{"formula": "NaBNH₅", "sg": "Pbca, no. 61", "xc": "G0W0@r²SCAN", "calculated G₀W₀ gap [eV]": 7.54}
{"formula": "ordered K₀.₅Na₀.₅GaTi₂O₆", "sg": "P2₁/m, no. 11", "xc": "G0W0@r²SCAN", "calculated G₀W₀ gap [eV]": 5.37}
{"formula": "Sr₃As₂S₆", "sg": "C2/c, no. 15", "xc": "G0W0@r²SCAN", "calculated G₀W₀ gap [eV]": 2.41}
{"formula": "Hg(UO₂)₂(SeO₄)₃", "sg": "P1̄, no. 2", "xc": "G0W0@r²SCAN", "calculated G₀W₀ gap [eV]": 5.21}